With PBEsol, we obtain for Cd2I3Cl3 in C2 (+3% biaxial strain in the (001) plane) a total energy per atom referenced to zero strain of 1.446 meV/atom and an average in-plane stress (tensile positive) of 0.174 GPa. With r2SCAN, we obtain for Rh2PdZn3 in P4/mmm (at 4 GPa) a lattice parameter along the a axis of 2.981 Å, a unit-cell edge length c of 8.914 Å, a density ρ of 10.66 g/cc, a ⟨dNN⟩ of 2.565 Å, a shortest Pd–neighbor distance in the first coordination shell of 2.610 Å and a longest Pd bond length in the first coordination shell of 2.610 Å. With PBEsol, we obtain for Mg2CdZn2S5 in I-4m2 (+1.5% biaxial strain in the (001) plane) an atomic volume of 21.8 A^3/atom. With r2SCAN, we obtain for GaIr₂Mg in P4/mmm, tetragonal (-0.75% (100) biaxial strain) a unit-cell edge length c of 3.036 Å, a density ρ of 14.27 g/cc, a ⟨dNN⟩ of 2.613 Å, a shortest Mg–neighbor distance in the first coordination shell of 2.613 Å, a longest Mg bond length in the first coordination shell of 2.636 Å and a strain perpendicular to the (100) plane of 0.560 %.